Calculated properties

amorphous Si3N4 film surface with NH2 and NH site densities of 4.3 and 4.3 nm⁻², respectively, reaction W(CO)6 → WC6O6* (in which the surface's Si-N bond parts), 1.16 nm² surface unit cell / r²SCAN+rVV10 (remark: one patch of a glass that a learned potential made; the slab has a lower form) / O–Si separation at the saddle point for the bond that forms 2.33 Å / C–N separation at the saddle point for the bond that forms 1.51 Å / Si–N separation at the saddle point for the bond that breaks 1.91 Å / minimum possible magnitude of the transition state's imaginary frequency 163 1/cm
amorphous SiO2 at a free-OH density of 1.4 nm⁻², ligand transfer O* + Htfac → O-H* + tfac* (tfac = trifluoroacetylacetonate), which hands tfac to a top Si atom (originally bonded to 4 O), surface unit cell of 1.45 nm² / r²SCAN+rVV10 (remark: one patch of a glass that a learned potential made; the site is in a strained three-membered ring; the surface is metastable, as it has a lower form) / interatomic O-Si distance in the activated complex (bond made by the reaction) 1.77 Å / interatomic H-O distance in the activated complex (bond made by the reaction) 1.03 Å / interatomic H-O distance in the activated complex (bond cleaved by the reaction) 1.50 Å / lower-bound estimate of the imaginary harmonic frequency at the transition state 75 1/cm
bilayer-stepped 4H-SiC(000-1), otherwise H-saturated, reaction H2O(g) → OH* + H* (dissociative adsorption; OH goes to the Si atom and H to the C atom) at an atom of a step's edge and a top atom bonded to it (bare Si and bare C), surface cell area 2.62 nm² / r²SCAN+rVV10 / R(O-Si) in the transition-state geometry, new bond 1.87 Å / R(H-C) in the transition-state geometry, new bond 1.74 Å / R(O-H) in the transition-state geometry, bond broken 1.10 Å / lower-bound estimate of the transition structure's imaginary frequency 691 1/cm